compound  method  remark  activation barrier relative to the adsorbed reactant [eV]
loss of one H atom from adsorbed CH3CH2CH2 to the Ru(10-11) surface, leaving CH3CH2CH* and H*  RPBE//rev-vdW-DF2  -  0.38
the reaction MoCp(CO)(NO)* → MoCp(CO)* + NO* on Mo(321)  rev-vdW-DF2  this method missed its lab check; the barrier may be far too high, as the path may not begin at the reactant's lowest pose  0.64
the reaction Si2Cl6* → SiCl2SiCl3* + Cl* on Si-terminated C54-TiSi2(111)  RPBE//rev-vdW-DF2  the reactant is unbound in this method, so this means little  0.89
conversion of the ring species cyclo[CCH2CH2CHCHCH2CH2CH]* to cyclo[CCH2CH2CHCHCHCH2CH]* with release of H* onto Rh(211)  RPBE//rev-vdW-DF2  -  0.58
loss of one O atom from adsorbed IrO3 to the Ir(111) surface, leaving IrO2* and O*  r²SCAN+rVV10//rev-vdW-DF2  the same calculation in rev-vdW-DF2 missed its lab check  0.34